Simulation summary

r2SCAN on HSE06 geometries gives Zn_{Hf} in hafnium(IV) silicate (I41/amd) (charge -1, spin 1/2, about Cs symmetry) (remark: this charge is never the stable one) a net spin on all the Hf atoms of -0.01 electrons, a net spin on all the O atoms of 1.03 electrons, a net spin on all the Si atoms of -0.02 electrons and a net spin on all the Zn atoms of 0.00 electrons. r2SCAN on HSE06 geometries gives the Ti_{Hf}–O_{i} complex in hafnium(IV) oxide (Pca21) (charge -1, spin 1/2, about C1 symmetry) (remark: this charge is never the stable one; the electron may be partly the host's own) a net spin on all the Hf atoms of -0.01 electrons, a net spin on all the O atoms of 1.02 electrons and a net spin on all the Ti atoms of -0.01 electrons. r2SCAN on HSE06 geometries gives La on Hf's site next to a vacancy of O in HfZrO4 (Pc) (polar orthorhombic phase, Hf and Zr in alternate (001) planes, charge +2, spin 1/2, on the O site with 2 Hf and 1 Zr at a mean 2.11 Å, about C1 symmetry) (remark: the defect's images may have set the spin's place) a net spin on all the Hf atoms of -0.03 electrons, a net spin on all the La atoms of 0.01 electrons, a net spin on all the O atoms of 1.03 electrons and a net spin on all the Zr atoms of -0.01 electrons. PBEsol on HSE06 geometries predicts that the Hf_{Si}–N_{O} complex in α-quartz silicon(IV) oxide (P3221) (charge +2, spin 1/2, about C1 symmetry) has a net spin on all the Hf atoms of 0.01 electrons, a net spin on all the N atoms of 0.55 electrons, a net spin on all the O atoms of 0.42 electrons and a net spin on all the Si atoms of 0.02 electrons.